Computed values

According to r2SCAN+rVV10, monoclinic Cu2HgSnTe2S2 (C2, #5) has a magnetic moment of 0.00 μB per atom.